Computed values

PBE0-D3(BJ) run on gas-phase reaction ReCp(CO)2(OH2) → ReCp(CO)2 + H2O finished: Re-O internuclear distance to the outgoing ligand in the undissociated reactant = 2.247 Å, total Wiberg-Mayer bond index to the leaving ligand = 0.30, k_rel (relaxed force constant) of the bond undergoing dissociation = 107 N/m, atoms-in-molecules (AIM) charge on the leaving ligand in the reactant = 0.08 e, bond snapping energy (electronic, unrelaxed fragments) = 111 kJ/mol
PBE0-D3(BJ) run on gas-phase reaction ReO3(OiPr) → ReO3 + OiPr finished: Re-O internuclear distance to the outgoing ligand in the undissociated reactant = 1.832 Å, total Wiberg-Mayer bond index to the leaving ligand = 0.86, k_rel (relaxed force constant) of the bond undergoing dissociation = 484 N/m, atoms-in-molecules (AIM) charge on the leaving ligand in the reactant = -0.42 e, bond snapping energy (electronic, unrelaxed fragments) = 442 kJ/mol